First-principles data

crystal; symmetry; case; method; remark; result
Nb-Au compound NbAu2; P6/mmm, hexagonal; r2SCAN-relaxed structure; LAK + Boltzmann transport with a constant mean free path; "the same calculation in r2SCAN missed its lab check; the lattice has imaginary phonons at 295 K in one or more functionals; so anisotropic that a polycrystal's value can lie far from the mean"; "apparent carrier density from the size of the mean Hall coefficient at 295 K 1.38 ×10²² cm⁻³; Hall mobility at 295 K per nm of mean free path 2.59 cm²/(V s)"
La-Ga compound LaGa2; P6/mmm, hexagonal; r2SCAN-relaxed structure; LAK + Boltzmann transport with a constant mean free path; "the same calculation in r2SCAN missed its lab check; the lattice has imaginary phonons at 295 K in one or more functionals"; "apparent carrier density from the size of the mean Hall coefficient at 295 K 26.5 ×10²² cm⁻³; Hall mobility at 295 K per nm of mean free path 0.130 cm²/(V s)"
Ca-Cd-Pb compound CaCdPb; P-62m, hexagonal; r2SCAN-relaxed structure; r²SCAN + spin-orbit coupling + Boltzmann transport with a constant mean free path; the same calculation in r2SCAN missed its lab check; "apparent carrier density from the size of the mean Hall coefficient at 295 K 0.338 ×10²² cm⁻³; Hall mobility at 295 K per nm of mean free path 3.30 cm²/(V s)"
BaAg2; P6/mmm; r2SCAN structure; HSE06 + Boltzmann transport with a constant mean free path; the same calculation in r2SCAN missed its lab check; "apparent carrier density from the size of the mean Hall coefficient at 295 K 0.851 ×10²² cm⁻³; Hall mobility at 295 K per nm of mean free path 3.32 cm²/(V s)"
zirconium copper germanide Zr3Cu4Ge2; P-62m, hexagonal; r2SCAN-relaxed structure; HSE06 + Boltzmann transport with a constant mean free path; the same calculation in r2SCAN missed its lab check; "apparent carrier density from the size of the mean Hall coefficient at 295 K 0.574 ×10²² cm⁻³; Hall mobility at 295 K per nm of mean free path 3.24 cm²/(V s)"
Pt2Mo-type VNi2; Immm, orthorhombic; r²SCAN geometry, a < b < c setting; HSE06 + Boltzmann transport with a constant mean free path; "the same calculation in r2SCAN missed its lab check; so anisotropic that a polycrystal's value can lie far from the mean"; "apparent carrier density from the size of the mean Hall coefficient at 295 K 27.5 ×10²² cm⁻³; Hall mobility at 295 K per nm of mean free path 0.342 cm²/(V s)"
Ca-Pt compound CaPt2; P6_3/mmc, hexagonal; r2SCAN-relaxed structure; HSE06 + Boltzmann transport with a constant mean free path; the same calculation in r2SCAN missed its lab check; "apparent carrier density from the size of the mean Hall coefficient at 295 K 1.13 ×10²² cm⁻³; Hall mobility at 295 K per nm of mean free path 2.30 cm²/(V s)"
rhodium thallium sulfide Rh3Tl2S2; R-3m, rhombohedral; r2SCAN-relaxed structure; r²SCAN + Boltzmann transport with a constant mean free path; this method missed its lab check; "apparent carrier density from the size of the mean Hall coefficient at 295 K 1.12 ×10²² cm⁻³; Hall mobility at 295 K per nm of mean free path 2.88 cm²/(V s)"
La-Ni-Zn compound La3Ni3Zn; Cmcm, orthorhombic; r²SCAN geometry, a < b < c setting; r²SCAN + Boltzmann transport with a constant mean free path; this method missed its lab check; "apparent carrier density from the size of the mean Hall coefficient at 295 K 2.55 ×10²² cm⁻³; Hall mobility at 295 K per nm of mean free path 1.21 cm²/(V s)"
CrB-type nickel monoboride; -; r2SCAN-optimized geometry with lattice parameters a < c < b; HSE06 + Boltzmann transport with a constant mean free path; the same calculation in r2SCAN missed its lab check; "apparent carrier density from the size of the mean Hall coefficient at 295 K 4.92 ×10²² cm⁻³; Hall mobility at 295 K per nm of mean free path 1.17 cm²/(V s)"
Mn5Si3-type pentatitanium trisilicide; -; r2SCAN-relaxed structure; LAK + Boltzmann transport with a constant mean free path; the same calculation in r2SCAN missed its lab check; "apparent carrier density from the size of the mean Hall coefficient at 295 K 10.6 ×10²² cm⁻³; Hall mobility at 295 K per nm of mean free path 0.267 cm²/(V s)"
B2 ScPt; Pm-3m; r2SCAN structure; r²SCAN + Boltzmann transport with a constant mean free path; "this method missed its lab check; the lattice has imaginary phonons at 295 K in one or more functionals; the bands' parts of the mean Hall coefficient nearly cancel, so unequal scattering could change even its sign"; "apparent carrier density from the size of the mean Hall coefficient at 295 K 32.8 ×10²² cm⁻³; Hall mobility at 295 K per nm of mean free path 0.253 cm²/(V s)"
strontium copper arsenide SrCu2As2; I4/mmm, tetragonal; r2SCAN-relaxed structure; r²SCAN + spin-orbit coupling + Boltzmann transport with a constant mean free path; the same calculation in r2SCAN missed its lab check; "apparent carrier density from the size of the mean Hall coefficient at 295 K 1.68 ×10²² cm⁻³; Hall mobility at 295 K per nm of mean free path 1.91 cm²/(V s)"
Zr-Bi compound ZrBi; Cmcm, orthorhombic; r²SCAN geometry, a < b < c setting; r²SCAN + spin-orbit coupling + Boltzmann transport with a constant mean free path; the same calculation in r2SCAN missed its lab check; "apparent carrier density from the size of the mean Hall coefficient at 295 K 0.725 ×10²² cm⁻³; Hall mobility at 295 K per nm of mean free path 2.28 cm²/(V s)"
Ca-Cd compound CaCd2; Imma, orthorhombic; r²SCAN geometry, a < b < c setting; HSE06 + Boltzmann transport with a constant mean free path; the same calculation in r2SCAN missed its lab check; "apparent carrier density from the size of the mean Hall coefficient at 295 K 33.7 ×10²² cm⁻³; Hall mobility at 295 K per nm of mean free path 0.128 cm²/(V s)"
lutetium ruthenium boride LuRuB2; Pnma, orthorhombic; relaxed using the r2SCAN functional, b the shortest axis and c the longest; LAK + Boltzmann transport with a constant mean free path; the same calculation in r2SCAN missed its lab check; "apparent carrier density from the size of the mean Hall coefficient at 295 K 1.39 ×10²² cm⁻³; Hall mobility at 295 K per nm of mean free path 2.02 cm²/(V s)"
lutetium osmium boride LuOs3B2; P6/mmm, hexagonal; r2SCAN-relaxed structure; LAK + Boltzmann transport with a constant mean free path; "the same calculation in r2SCAN missed its lab check; the mean Hall coefficient's sign depends on the scattering that is assumed"; "apparent carrier density from the size of the mean Hall coefficient at 295 K 8.84 ×10²² cm⁻³; Hall mobility at 295 K per nm of mean free path 0.559 cm²/(V s)"
Pd-In compound Pd2In3; P-3m1, trigonal; r2SCAN-relaxed structure; r²SCAN + spin-orbit coupling + Boltzmann transport with a constant mean free path; the same calculation in r2SCAN missed its lab check; "apparent carrier density from the size of the mean Hall coefficient at 295 K 2.54 ×10²² cm⁻³; Hall mobility at 295 K per nm of mean free path 1.65 cm²/(V s)"
Mg2Ir5GeB2; P4/mbm; r2SCAN structure; r²SCAN + Boltzmann transport with a constant mean free path; "this method missed its lab check; the bands' parts of the mean Hall coefficient nearly cancel, so unequal scattering could change even its sign; so anisotropic that a polycrystal's value can lie far from the mean"; "apparent carrier density from the size of the mean Hall coefficient at 295 K 7.13 ×10²² cm⁻³; Hall mobility at 295 K per nm of mean free path 0.327 cm²/(V s)"
Pt2In3; P-3m1; r2SCAN structure; PBEsol + Boltzmann transport with a constant mean free path; the same calculation in r2SCAN missed its lab check; "apparent carrier density from the size of the mean Hall coefficient at 295 K 1.41 ×10²² cm⁻³; Hall mobility at 295 K per nm of mean free path 2.45 cm²/(V s)"
Ca-Mg-Pb compound CaMgPb; Pnma, orthorhombic; relaxed using the r2SCAN functional, b the shortest axis and c the longest; LAK + Boltzmann transport with a constant mean free path; "the same calculation in r2SCAN missed its lab check; its Fermi surface is small, so slight doping could change this greatly"; "apparent carrier density from the size of the mean Hall coefficient at 295 K 1.85 ×10²² cm⁻³; Hall mobility at 295 K per nm of mean free path 0.206 cm²/(V s)"
Rb-Au compound Rb3Au7; Cmmm, orthorhombic; r2SCAN-optimized geometry with lattice parameters a < c < b; LAK + Boltzmann transport with a constant mean free path; "the same calculation in r2SCAN missed its lab check; so anisotropic that a polycrystal's value can lie far from the mean"; "apparent carrier density from the size of the mean Hall coefficient at 295 K 5.69 ×10²² cm⁻³; Hall mobility at 295 K per nm of mean free path 0.310 cm²/(V s)"
Ca-Ag compound Ca3Ag8; Im-3m, cubic; r2SCAN-relaxed structure; PBEsol + Boltzmann transport with a constant mean free path; the same calculation in r2SCAN missed its lab check; "apparent carrier density from the size of the mean Hall coefficient at 295 K 1.49 ×10²² cm⁻³; Hall mobility at 295 K per nm of mean free path 1.96 cm²/(V s)"
Sr3Ge2N2; P2_1/m, monoclinic; relaxed using the r2SCAN functional, b the shortest axis and c the longest; PBEsol + Boltzmann transport with a constant mean free path; "the same calculation in r2SCAN missed its lab check; so anisotropic that a polycrystal's value can lie far from the mean; numerically unsure, as it hardly conducts in one direction"; apparent carrier density from the size of the mean Hall coefficient at 295 K 3.41 ×10²² cm⁻³